{"formula": "Sn2AgSc", "sg": "P4/mmm", "xc": "LDA", "remark": "doubtful", "mean Fermi velocity [10⁵ m/s]": 5.596}
{"formula": "nickel trialuminide (NiAl3)", "sg": "Pmmm", "xc": "WC", "remark": "doubtful", "mean Fermi velocity [10⁵ m/s]": 7.107}
{"formula": "InSn", "sg": "P63/mmc", "xc": "LDA (VWN)", "remark": "doubtful", "mean Fermi velocity [10⁵ m/s]": 10.14}
{"formula": "BaCu3", "sg": "R-3m", "xc": "r²SCAN+SOC", "remark": "doubtful", "mean Fermi velocity [10⁵ m/s]": 4.728}